r2SCAN+rVV10 run on MnC2O6 (R-3) (remark: doubtful) finished: conduction-band effective mass = 1.64 m_0
DFT-r2SCAN run on Ag2ZnTiSe4 (C2) (remark: doubtful) finished: orientationally averaged effective hole mass (harmonic average) = 0.939 m_0